Calculated properties

LiNa5 in P-3m1
functional: PET-MAD-S 1.6 (machine-learned potential)
transverse speed of sound in a polycrystal: 1.841 km/s
elastic Debye temperature: 187.6 K